Calculated properties

At the LAK with a full core hole on r²SCAN geometries level, an O atom (neighbours In at 2.07 Å (which has 5 O), In at 2.14 Å (6 O), In at 2.20 Å (6 O)) in amorphous In-Zn oxide (In:Zn = 2:1) (defect-free, quenched sample 5, 1 eV broadening, energy scale calibrated to ZnO's measured peak) (remark: such values missed their lab check; a learned potential made the glass) shows a leading-edge position of the O K-edge XAS at σ_abs = 0.25 Mb of 530.91 eV, an O K-edge XAS centroid (528–548 eV) of 538.21 eV, an O K-edge XAS peak position (1st of 2 peaks) of 533.1 eV and an O K-edge NEXAFS peak energy (2nd peak out of 2) of 538.7 eV.